We ran PBEsol on Zr3Ir6Fe2Co (C2/m) and found that its ZrIr2Co–ZrIr2Fe mixing energy (P4/mmm endmembers as reference) is -1.943 meV/atom, its Poisson's ratio ν_H in the Hill approximation is 0.283, its longitudinal sound speed in the polycrystalline material is 5.207 km/s, its isotropic aggregate V_S is 2.865 km/s and its Θ_D (elastic) is 389.3 K.